When MnRhCuAl$_{2}$ (space group I4mm) is calculated with r2SCAN (remark: the magnetic order is undecided), the net magnetization is 0.00 μ_B/atom.
When Sr$_{2}$LaCo$_{3}$O$_{8}$ (space group Pbcm) is calculated with r²SCAN+U, the net magnetization is 0.00 μ_B/atom.
When Co$_{3}$Ag$_{3}$Sb$_{4}$ (space group P1) is calculated with r²SCAN+rVV10, the net magnetization is 0.00 μ_B/atom.
We ran r²SCAN+rVV10 on Cu$_{5}$AgP$_{2}$ (space group P4mm) and found that its net magnetization is 0.00 μ_B/atom.
When Sc$_{4}$MoN$_{4}$ (space group P4mm) is calculated with r2SCAN, the net magnetization is 0.00 μ_B/atom.
We ran r2SCAN on Ca3LaAlAs4 (space group Cc) and found that its net magnetization is 0.00 μ_B/atom.
When MnGa$_{2}$Si$_{3}$ (space group P2) is calculated with r2SCAN, the net magnetization is 0.04 μ_B/atom.
When MnInO3 (space group P63cm) is calculated with r²SCAN+U (remark: the magnetic order is undecided), the net magnetization is 0.27 μ_B/atom.
We ran r²SCAN+rVV10 on MgSO$_{3}$·5H$_{2}$O (space group Cm) and found that its net magnetization is 0.00 μ_B/atom.
When PbMgCd$_{4}$O$_{2}$(OH)$_{6}$F$_{4}$ (space group Pm) is calculated with r²SCAN+rVV10, the net magnetization is 0.00 μ_B/atom.
We ran r2SCAN on SrNb (space group Pbcm) (remark: the magnetic order is undecided) and found that its net magnetization is 0.03 μ_B/atom.
We ran r²SCAN+U on Cu$_{4}$FeTiO$_{6}$ (space group P1) and found that its net magnetization is 0.00 μ_B/atom.
When ZrNbAl (space group P6$_{3}$/mmc) is calculated with r2SCAN, the net magnetization is 0.00 μ_B/atom.
We ran r²SCAN+U on NiPd$_{2}$O$_{5}$ (space group C2/m) and found that its net magnetization is 0.00 μ_B/atom.
When CuW2O6 (space group P1) is calculated with r2SCAN, the net magnetization is 0.00 μ_B/atom.
We ran r2SCAN on Rh$_{2}$SiB (space group P-3m1) and found that its net magnetization is 0.00 μ_B/atom.
When CoTe (space group P63/mmc) is calculated with r2SCAN, the net magnetization is 0.00 μ_B/atom.
When Ti3HgC2 (space group P63/mmc) is calculated with r2SCAN, the net magnetization is 0.00 μ_B/atom.
When BaMgO2 (space group Pnma) is calculated with r2SCAN, the net magnetization is 0.00 μ_B/atom.
When Sc2Cr3Ge4 (space group Pnma) is calculated with PBEsol, the net magnetization is 0.00 μ_B/atom.
When TaFeAl$_{2}$ (space group P-1) is calculated with r2SCAN, the net magnetization is 0.00 μ_B/atom.
When Mn$_{2}$CrSbS$_{6}$ (space group C2/c) is calculated with r²SCAN+rVV10, the net magnetization is 1.10 μ_B/atom.
We ran r2SCAN on Cu$_{2}$GeO$_{5}$ (space group Pnma) and found that its net magnetization is 0.00 μ_B/atom.
When Fe2(SeO3)3 (space group P1) is calculated with r²SCAN+U+rVV10, the net magnetization is 0.00 μ_B/atom.